Calculated properties

Calculations on HfTi2AlB in P4/mmm with PET-OMat-S (machine-learned potential) yield a volume per atom of 16.7 A^3/atom.

Calculations on V$_2$Ru$_3$Zn in P4/mmm (-0.8% uniaxial strain parallel to [001]) with r2SCAN yield a volume per atom of 13.3 A^3/atom.